DFT results

a single Ru adatom on W(110) with Pd in a quarter of its top layer by r2SCAN+rVV10 (remark: a lower site may have been missed; the added element's arrangement is assumed) => energy change on exchange with a surface atom -0.756 eV
a single Mo adatom on Cu(111) with In in a quarter of its top layer by r2SCAN+rVV10 (remark: functionals disagree on its spin; the added element's arrangement is assumed) => energy change on exchange with a surface atom -0.405 eV
Mo monomer on Co(0001) with a quarter of the first-layer atoms replaced by Zn by RPBE (remark: the added element's arrangement is assumed) => energy change on exchange with a surface atom -1.167 eV
Cu monomer on Mo(110) with a quarter of the first-layer atoms replaced by Pt by r2SCAN+rVV10 (remark: the added element's arrangement is assumed) => energy change on exchange with a surface atom -0.038 eV
a single Mo adatom on one layer of pseudomorphic Ti on Ta(110) by DFT (PBEsol) (remark: the program warned about an electronic state; the added element's arrangement is assumed) => energy change on exchange with a surface atom -1.077 eV